Q: What does AM05 give for BaSr2Zr3O9 [P-3m1]?
A: The computed smallest direct gap is 3.377 eV.

Q: What does HSE06@PBE give for ordered Sn1.5Ge1.5N4 [C2] (+1% uniaxial strain along [100], other dimensions held)?
A: The computed smallest direct gap is 1.831 eV.

Q: What does DFT (PBEsol) give for ordered SrAl0.25Ga0.75SiH [P3m1]?
A: The computed smallest direct gap is 0.982 eV.

Q: What does HSEsol give for HfO2 [Pbca]?
A: The computed smallest direct gap is 5.958 eV.
In experiments on HfO2 (phase not stated), the smallest direct gap is 5.9 eV.

Task: estimate the GW (G0W0@PBE) result for NaLi2H3 [P-3m1] (+2% uniaxial strain along [11-20]).
Answer: computed smallest direct gap 5.846 eV

Task: estimate the DFT (PBEsol) result for TiWO5 [Pm] (-1% biaxial strain in the (001) plane).
Answer: computed smallest direct gap 1.679 eV

Task: estimate the GW (G0W0@PBE) result for BC2N [Pmm2].
Answer: computed smallest direct gap 3.243 eV

Task: estimate the DFT (PBE) result for ScInSiGeO7 [P1] (+2.4% biaxial strain in the (001) plane).
Answer: computed smallest direct gap 3.201 eV

Q: What does DFT (PBE) give for NaCuH2S2 [Pccm]?
A: The computed smallest direct gap is 1.572 eV.

Task: estimate the HSE06@PBE result for BeZnSeTe [P3m1] (-3% biaxial strain in the (0001) plane).
Answer: computed smallest direct gap 1.945 eV

Q: What does rSCAN give for MgZn5O6 [P-3m1] (-3% uniaxial strain along [11-20])?
A: The computed smallest direct gap is 1.696 eV.

Q: What does HSE06@PBE give for ZnSnO2 [P4mm] (at 6 GPa)?
A: The computed smallest direct gap is 1.912 eV.